DFT results

Crystal, Space group, Theory, Remark, top zone-centre optical mode [cm^-1]
Li₄PCl, "R3̄m, #166", MACE-MPA-0+D3(BJ) (machine-learned potential), without LO-TO splitting, 468
intermetallic TaW₂Mo₂, "C2/m, #12", PET-OMat-S (machine-learned potential), without LO-TO splitting, 229
TiRu2, I41/amd, PET-MAD-S 1.6 (machine-learned potential), without LO-TO splitting, 277
CoCuGaAs, Pmn21, PBE, without LO-TO splitting, 265
InGa2Se2S, Cm, PET-OMAD-S+D3(BJ) (machine-learned potential), without LO-TO splitting, 335
Cu₂AlN₂I, "I4̄m2, #119", PET-OMAD-S (machine-learned potential), without LO-TO splitting, 543
LaSi2NbO8, I-4m2, PBE, without LO-TO splitting, 1006
WRuO₄ (tungsten ruthenium oxide), "Cmmm, #65", PBE, without LO-TO splitting, 736
Ta₂CSe, "Imm2, #44", PET-OMat-S (machine-learned potential), without LO-TO splitting, 533
InGa₅As₆ (indium gallium arsenide), "P31m, #157", PBEsol, without LO-TO splitting, 268
TiCrO₄ (titanium chromium oxide), "Cmmm, #65", SevenNet-0 (machine-learned potential), without LO-TO splitting, 661
intermetallic Ba₄HgCdSn₂, "R3̄m, #166", PET-MAD-S 1.6 (machine-learned potential), without LO-TO splitting, 98
CrMnSe₂ (chromium manganese selenide), "P3̄m1, #164", PET-OMat-S (machine-learned potential), not the ground state; without LO-TO splitting, 213
In4AlP3As2, R3m, PET-OMat-S (machine-learned potential), without LO-TO splitting, 415
intermetallic PdNiAl₃, "P3m1, #156", LDA, without LO-TO splitting, 378
Zn2NCl, P3m1, PBE+D3(BJ), without LO-TO splitting, 587
Hf₂VC₃ (hafnium vanadium carbide), "C2/m, #12", PET-OMat-S (machine-learned potential), without LO-TO splitting, 741
PdNiGe (palladium nickel germanide), "Pmn2₁, #31", MACE-MPA-0 (machine-learned potential), without LO-TO splitting, 241
intermetallic CoNiAl₂, "P2₁, #4", MEAM (force field), without LO-TO splitting, 448
intermetallic LiAg₂, "P3̄m1, #164", PBEsol, without LO-TO splitting, 384
RuNiSi₂ (ruthenium nickel silicide), "Pmn2₁, #31", SevenNet-0 (machine-learned potential), without LO-TO splitting, 367
NbSiC2, R3m, PET-MAD-S 1.6 (machine-learned potential), without LO-TO splitting, 762
WMoTe₄ (tungsten molybdenum telluride), "Cm, #8", PBE+D3(BJ), without LO-TO splitting, 278
In5P3As2, R3m, PET-MAD-S 1.6 (machine-learned potential), without LO-TO splitting, 329